crystal	system	functional	remark	⁷¹Ga quadrupolar coupling constant C_Q [MHz]	η (EFG)
a-InGaZnO4 (cooling rate 270 K/ps)	Ga atom (neighbours O at 1.80, 1.83 and 1.90 Å; H at 1.64 Å; nearest metal Zn at 3.07 Å; 1.64 Å from the defect) at an O vacancy holding two H (charge +2; as one H on metal and a hydroxyl; the missing O was bonded to 2 Ga and 1 Zn; nearest metals Ga at 1.8 Å, Zn at 1.9 Å, Ga at 2.4 Å, In at 2.8 Å and Zn at 3.6 Å)	LAK on r2SCAN geometries	such values missed their lab check; a learned potential made the glass; includes a lasting rearrangement of the glass	-16.7	0.15